Simulation summary

When scheelite-type YAsO4 (I41/a) is calculated with DFT-PBEsol, the static relative permittivity is 13.4.
As measured, LiBaF3 (Pm-3m) has a static permittivity of 11.71 (cubic). We ran DFT-r2SCAN on inverse perovskite LiBaF3 and found that its static relative permittivity is 12.9.
We ran DFT-PBEsol on Rb2SiF6 (Fm-3m, no. 225) and found that its static relative permittivity is 5.4.
When Cs3NbO8 (I-42m, no. 121) (in the unit cell of Rb3NbO8) is calculated with DFT-PBEsol, the static relative permittivity is 7.4.